1. beta-GaS in P63/mmc, Br on S's site: r2SCAN+rVV10 with HSE06 band edges E(0/+) - E$_{VBM}$ 1.65 eV, E$_{CBM}$ - E(0/+) 0.75 eV, E(-/0) - E$_{VBM}$ 1.86 eV, E$_{CBM}$ - E(-/0) 0.54 eV
2. m-zirconium oxide, Ge$_{Zr}$–Al$_{Zr}$: r²SCAN E(-/0) - E$_{VBM}$ 0.39 eV, E(3-/-) - E$_{VBM}$ 3.13 eV
3. Ruddlesden-Popper ZrBa$_{2}$S$_{4}$, Va$_{S}$ defect, site multiplicity 4, Wyckoff letter e, coordinates 0 0 0.16: HSE (remark: further charges may be stable; The perfect crystal gains by a distortion that a defect or a carrier set off in another calculation, so it is probably unstable at 0 K, and these numbers are for the undistorted form) E(+/2+) - E$_{VBM}$ 1.34 eV, E$_{CBM}$ - E(+/2+) 0.01 eV, E(0/+) - E$_{VBM}$ 1.36 eV, E$_{CBM}$ - E(0/+) 0.00 eV
4. TeO2 in C2/c, Sn on Te's site: DD-RSH-CAM (remark: further charges may be stable) E(-/0) - E$_{VBM}$ 2.47 eV, E$_{CBM}$ - E(-/0) 2.22 eV, E(2-/-) - E$_{VBM}$ 3.17 eV, E$_{CBM}$ - E(2-/-) 1.52 eV
5. BiAg$_{2}$O$_{3}$ in Pnn2, Va$_{Ag}$ defect, 4c (0.03, 0.25, 0): HSE E(-/0) - E$_{VBM}$ 0.04 eV, E$_{CBM}$ - E(-/0) 1.55 eV
6. modified spinel dimagnesium silicate, F$_{O}$ defect, site multiplicity 4, Wyckoff letter e, coordinates 0 0.25 0.78: HSE E(0/+) - E$_{VBM}$ 6.54 eV, E$_{CBM}$ - E(0/+) 0.10 eV
7. calcium dihydrogen diphosphate in C2/c, O$_{i}$ defect: r2SCAN with HSE06 band edges E(+/2+) - E$_{VBM}$ 0.45 eV, E$_{CBM}$ - E(+/2+) 7.25 eV, E(0/+) - E$_{VBM}$ 2.19 eV, E$_{CBM}$ - E(0/+) 5.51 eV, E(-/0) - E$_{VBM}$ 2.89 eV, E$_{CBM}$ - E(-/0) 4.81 eV
8. gamma-Y2Si2O7 in P21/c, Cl on O's site, site 4e at 0.29 0.55 0.14: r2SCAN with HSE06 band edges E(-/+) - E$_{VBM}$ 5.20 eV, E$_{CBM}$ - E(-/+) 1.53 eV
9. C-type yttrium(III) oxide, B$_{Y}$ defect, at (0, 0, 0), Wyckoff 8a: r2SCAN with HSE06 band edges (remark: further charges may be stable) E(0/+) - E$_{VBM}$ 1.38 eV, E$_{CBM}$ - E(0/+) 4.28 eV
10. caesium hexafluoroantimonate in R-3, Si$_{Sb}$ defect: r2SCAN with HSE06 band edges E(-/0) - E$_{VBM}$ 4.65 eV, E$_{CBM}$ - E(-/0) 3.20 eV
11. ScSiTe$_{3}$ in P-31m, Va$_{Sc}$ defect: r2SCAN+rVV10 with HSE06 band edges (remark: further charges may be stable) E(0/+) - E$_{VBM}$ 0.47 eV, E$_{CBM}$ - E(0/+) 0.77 eV, E(-/0) - E$_{VBM}$ 0.59 eV, E$_{CBM}$ - E(-/0) 0.65 eV, E(2-/-) - E$_{VBM}$ 0.86 eV, E$_{CBM}$ - E(2-/-) 0.38 eV
12. ordered Cd$_{0.5}$Zn$_{0.5}$Te in Cm, Cd$_{i}$ defect: HSE E(+/2+) - E$_{VBM}$ 1.19 eV, E$_{CBM}$ - E(+/2+) 0.64 eV, E(0/+) - E$_{VBM}$ 1.43 eV, E$_{CBM}$ - E(0/+) 0.40 eV
13. orthorhombic perovskite TmLaO$_{3}$, Zr$_{La}$ defect: HSE (remark: 4f levels left out) E(0/+) - E$_{VBM}$ 4.98 eV, E$_{CBM}$ - E(0/+) 1.47 eV, E(3-/2-) - E$_{VBM}$ 5.77 eV, E$_{CBM}$ - E(3-/2-) 0.68 eV
14. ordered Ga$_{0.875}$Al$_{0.125}$As in F-43m, Si$_{Ga}$ defect, at (0, 0, 0), Wyckoff 4a: DD-RSH-CAM (remark: further charges may be stable) E(0/+) - E$_{VBM}$ 1.64 eV, E$_{CBM}$ - E(0/+) 0.00 eV
15. w-aluminium nitride, Zr$_{Al}$–Be$_{Al}$: r²SCAN (remark: at or just beyond a band edge in HSE06) E(2-/-) - E$_{VBM}$ 5.26 eV
16. SbAs$_{3}$Se$_{6}$ in P2$_{1}$/m, Sn$_{Sb}$ defect: DD-RSH-CAM (remark: further charges may be stable) E(-/+) - E$_{VBM}$ 0.04 eV, E$_{CBM}$ - E(-/+) 0.84 eV
17. rhombohedral dysprosium oxide fluoride, Dy$_{i}$ defect: r2SCAN with HSE06 band edges (remark: 4f levels left out) E(-/0) - E$_{VBM}$ 5.83 eV, E$_{CBM}$ - E(-/0) 0.83 eV
18. InMg$_{2}$AgS$_{4}$ in I-42m, Va$_{Mg}$ defect: r2SCAN with HSE06 band edges (remark: further charges may be stable) E(2-/-) - E$_{VBM}$ 1.58 eV, E$_{CBM}$ - E(2-/-) 1.24 eV
19. MgZn3S4 in I-42m, Zn vacancy, site 4d at 0 0.5 0.25: HSE (remark: further charges may be stable) E(0/2+) - E$_{VBM}$ 0.72 eV, E$_{CBM}$ - E(0/2+) 2.89 eV, E(2-/0) - E$_{VBM}$ 1.29 eV, E$_{CBM}$ - E(2-/0) 2.33 eV
20. tin monotelluride in Pnma, Li$_{Sn}$ defect: DD-RSH-CAM E(-/0) - E$_{VBM}$ 0.00 eV, E$_{CBM}$ - E(-/0) 0.35 eV
21. MgP$_{2}$ in P4$_{3}$2$_{1}$2, Ge$_{P}$ defect, Wyckoff 8b, (x, y, z) = (0.2, 0.72, 0.44): DD-RSH-CAM E(0/+) - E$_{VBM}$ 0.60 eV, E$_{CBM}$ - E(0/+) 1.82 eV, E(-/0) - E$_{VBM}$ 1.35 eV, E$_{CBM}$ - E(-/0) 1.07 eV
22. BiMgBa$_{2}$Sb in Cmc2$_{1}$, Va$_{Mg}$ defect: r2SCAN+rVV10 with HSE06 band edges E(2-/-) - E$_{VBM}$ 0.35 eV, E$_{CBM}$ - E(2-/-) 0.84 eV
23. ordered BeSiAs$_{1.5}$P$_{0.5}$ in C2, H$_{i}$ defect: HSE E(-/+) - E$_{VBM}$ 1.00 eV, E$_{CBM}$ - E(-/+) 0.60 eV
24. ZnAl10O16 in R3m, N on O's site, site 9b at 0.15 0.85 0.27: r2SCAN with HSE06 band edges (remark: further charges may be stable) E(-/0) - E$_{VBM}$ 2.04 eV, E$_{CBM}$ - E(-/0) 4.37 eV